| crystal | case | method | remark | EB(Rh 3d5/2) (EF = 0, calibrated to one experimental line) [eV] | binding energy offset of the rhodium 3d5/2 photoemission peak from the substrate's own peak [eV] | Rh 3d5/2 CLS in the initial-state approximation, relative to the substrate peak [eV] | relaxation contribution to the Rh 3d5/2 chemical shift with respect to the substrate peak [eV] |
|---|---|---|---|---|---|---|---|
| clean (111) surface of rhodium | surface Rh atom (bonded to 9 Rh, and to C of the adsorbate; 0.1 Å above the adsorbate-free surface's top heavy atom; one of 6 alike) beside reacted W(CO)6 (split into C4O4W (on Rh) and 2 × CO (on Rh)), coverage 1.01 per nm² | r2SCAN ΔSCF on r2SCAN+rVV10 geometries | its lab check passed, but had no case like this; other products may be lower | 306.86 | -0.36 | -0.49 | 0.13 |